r²SCAN with semicore states run on amorphous ternary oxide containing gallium and zinc in a mole ratio of 5 to 1, O atom (bonded to 2 Ga and 1 Zn at 1.81 to 2.07 Å), quenched sample no. 8, free of defects (remark: such values missed their lab check; a learned potential made the glass) finished: quadrupole coupling C_Q of ¹⁷O = 4.81 MHz
r²SCAN on HSE06 geometries run on c-Si, substitutional Au complexed with vanadium at an interstitial site, charge -1, spin 3/2, about C3v symmetry, nucleus: Si with 4 Si at 2.32 to 2.36 Å, 4.81 Å from the atom with the most spin, mean of 3 alike (remark: sensitive to the k-mesh; the isotropic part lacks core polarization) finished: isotropic ²⁹Si hyperfine coupling a = -16.4 MHz, axial ²⁹Si hyperfine coupling b (A∥ = a + 2b) = -0.46 MHz
B2GP-PLYP-D3(BJ)//ωB97X-D3(BJ) run on gas-phase ion-pair formation e⁻ + CrO2(OH)(OtBu) → CrO2(OH)⁻ + OtBu⁺ (rearranged) + e⁻ (remark: not checked against measurements; the double hybrid and the other functionals disagree) finished: thermochemical threshold energy at 0 K = 8.07 eV
HSE06 ΔSCF on r²SCAN+rVV10 geometries run on a-SiO2 with F coverage of 4.1 nm⁻², C atom (bonded to 2 H, N and C) of intact adsorbed (3-aminopropyl)triethoxysilane, surface coverage 0.69 nm⁻² (remark: not checked against measurements; one small patch, and a learned potential made the glass; the surface is metastable, as it has a lower form) finished: core-level C 1s binding-energy shift (relative to C bonded to 2 H, N and C in gaseous APTES) = 0.99 eV
r2SCAN run on amorphous ternary oxide containing gallium and zinc in a mole ratio of 1 to 2, O atom (bonded to 1 Ga and 2 Zn; 3.96 Å from the defect) at interstitial H (charge -1; as H on metal; nearest metals Zn at 1.7 Å, Zn at 1.7 Å, Zn at 2.6 Å, Ga at 2.7 Å and Zn at 2.7 Å) (remark: such values missed their lab check; a learned potential made the glass; usually not the lowest form at this charge) finished: quadrupole coupling C_Q of ¹⁷O = 3.57 MHz, field-gradient asymmetry η = 0.34
r²SCAN ΔSCF on r²SCAN+rVV10 geometries run on bare TiO2 anatase (101) surface, F atom (bonded to Xe) of intact adsorbed XeF2, surface coverage 0.86 nm⁻² (remark: its lab check passed, but had no case like this; at best metastable, as a reacted form is lower; less sure, as electrons probably drifted into a level that the hole pulls down) finished: core-level F 1s binding energy (from the vacuum level of the adsorbate-free surface, calibrated to one measured line) = 690.94 eV
r²SCAN+rVV10 run on a single Co adatom on Ta(110) with Pd in a quarter of its top layer (remark: functionals disagree on its spin; the added element's arrangement is assumed) finished: distance to the nearest Ta atom (at its lowest site) = 2.41 Å, height above the clean surface's outermost atom (at its lowest site) = 1.50 Å, Bader charge (at its lowest site) = -0.38 e, magnitude of its Hirshfeld spin moment (at its lowest site) = 1.80 μB
HSE06 run on HfZrO4 in Pc, Al-H pair (Al_Hf–H_i), polar orthorhombic phase, Hf and Zr in alternate (001) planes, charge +1, spin 1/2, about C1 symmetry, nucleus: O with 2 Zr at 2.13 to 2.33 Å and 2 Hf at 2.17 to 2.22 Å, 2.75 Å from the atom with the most spin (remark: a lower, rearranged state exists) finished: principal ¹⁷O hyperfine value (smallest in size) = -0.88 MHz, principal ¹⁷O hyperfine value (middle in size) = -0.97 MHz, principal ¹⁷O hyperfine value (largest in size) = -12.8 MHz, core-polarization part of the isotropic ¹⁷O hyperfine coupling = 3.05 MHz